formula, space group, case, functional, remark, ballistic conductance (Fermi level shifted by -0.2 eV) [G₀], ballistic conductance (Fermi level shifted by -0.1 eV) [G₀], ballistic conductance (Fermi level shifted by +0.1 eV) [G₀], ballistic conductance (Fermi level shifted by +0.2 eV) [G₀]
PdSi (palladium monosilicide), Pnma, "freestanding [100]-oriented nanowire, 0.97 nm in diameter,, 28 atoms/cell, cell formula Pd14Si14, 300 K, I ∥ wire axis", DFT (r2SCAN), not checked against measurements; partly reconstructed from the ideal cut, 2.27, 3.44, 3.01, 3.49
Ni2Si, Pnma, "free-standing 1.05 nm diameter [010] nanowire, 30 atoms per repeat, as Ni20Si10, 300 K, current along the wire", DFT (r2SCAN), "not checked against measurements; magnetic here, unlike the bulk, perhaps spuriously; functionals differ widely on its moments; its moments gain little, and may vanish with more k-points", 6.65, 6.79, 6.28, 7.88